Calculated properties

the reaction Ru(acac)3(g) + 9 HCOOH(g) → Ru(s) + 24 CO(g) + 39/2 H2(g), acac: acetylacetonate; optB88-vdW//rev-vdW-DF2 (remark: this method missed its lab check, putting depositions too far uphill); electronic reaction energy 29.59 eV; reaction free energy with each gas at 1 bar (200 °C) 1.92 eV; reaction free energy with each gas at 1 bar (300 °C) -2.74 eV; reaction free energy with each gas at 1 bar (400 °C) -7.43 eV
reaction 1/2 [CoCl2]2(g) + 3 SiH4(g) → CoSi2(s) + SiCl2(g) + 6 H2(g); rev-vdW-DF2 (remark: this method missed its lab check, putting depositions too far uphill); electronic reaction energy -2.71 eV; reaction free energy with each gas at 1 bar (200 °C) -4.59 eV; reaction free energy with each gas at 1 bar (300 °C) -4.93 eV; reaction free energy with each gas at 1 bar (400 °C) -5.29 eV
reaction MoF6(g) + 7 SiHCl3(g) → MoSi2(s) + 7/2 SiCl4(g) + 3/2 SiF4(g) + 7 HCl(g); RPBE//rev-vdW-DF2 (remark: this method missed its lab check, putting depositions too far uphill); electronic reaction energy -1.85 eV; reaction free energy with each gas at 1 bar (200 °C) -3.97 eV; reaction free energy with each gas at 1 bar (300 °C) -4.39 eV; reaction free energy with each gas at 1 bar (400 °C) -4.81 eV
reaction of MoBr₄(g) with 2 H₂(g) to give Mo(s) and 4 HBr(g); rev-vdW-DF2 (remark: this method missed its lab check, putting depositions too far uphill); electronic reaction energy 0.82 eV; reaction free energy with each gas at 1 bar (200 °C) 0.17 eV; reaction free energy with each gas at 1 bar (300 °C) 0.04 eV; reaction free energy with each gas at 1 bar (400 °C) -0.08 eV
reaction 5 CoSi(s) + Co(acac)2(g) → 3 Co2Si(s) + 2 SiO2(s) + 13/2 C(s) + 7/2 CH4(g), acac: acetylacetonate; optB88-vdW//rev-vdW-DF2 (remark: this method missed its lab check, putting depositions too far uphill); electronic reaction energy -11.49 eV; reaction free energy with each gas at 1 bar (200 °C) -12.68 eV; reaction free energy with each gas at 1 bar (300 °C) -12.88 eV; reaction free energy with each gas at 1 bar (400 °C) -13.07 eV
the reaction Ir(MeCp)(chd)(g) → Ir(s) + chd(g) + cyclo[C(CH2)CHCHCHCH](g) + 1/2 H2(g), chd: 1,3-cyclohexadiene; rev-vdW-DF2 (remark: this method missed its lab check, putting depositions too far uphill); electronic reaction energy 0.82 eV; reaction free energy with each gas at 1 bar (200 °C) -0.53 eV; reaction free energy with each gas at 1 bar (300 °C) -0.78 eV; reaction free energy with each gas at 1 bar (400 °C) -1.02 eV
reaction 3 Mo(PF3)6(g) + 2 SiH2I2(g) → Mo3Si(s) + SiI4(g) + 18 PF3(g) + 2 H2(g); RPBE//rev-vdW-DF2 (remark: this method missed its lab check, putting depositions too far uphill); electronic reaction energy 4.42 eV; reaction free energy with each gas at 1 bar (200 °C) -9.11 eV; reaction free energy with each gas at 1 bar (300 °C) -11.64 eV; reaction free energy with each gas at 1 bar (400 °C) -14.13 eV
reaction 2 Ir(s) + B2H6(g) → 2 IrB(s) + 3 H2(g); optB88-vdW//rev-vdW-DF2 (remark: not checked against measurements); electronic reaction energy -0.77 eV; reaction free energy with each gas at 1 bar (200 °C) -2.14 eV; reaction free energy with each gas at 1 bar (300 °C) -2.35 eV; reaction free energy with each gas at 1 bar (400 °C) -2.57 eV